First-principles data

At the rSCAN level, an As_Si center (next to 3 Ge and 1 Si) in Ge3Si (C2) (1/6 substitution) (remark: doubtful: it includes the strain energy of another functional's geometry) shows a substitution energy E_sub of 0.3 eV.

At the r²SCAN level, a C_Ga center (site 2 of 2) in β-Ga2Se3 (Cc) (1/12 substitution) shows a substitution energy E_sub of 5.1 eV.

At the r²SCAN level, an As_Sb center in LaYSbBi (R3m) (1/7 substitution) shows a substitution energy E_sub of -0.5 eV.

According to GGA-PBEsol, a Nb_Ti center in Ti2AlN MAX phase (1/16 substitution) has a substitution energy E_sub of 0.8 eV.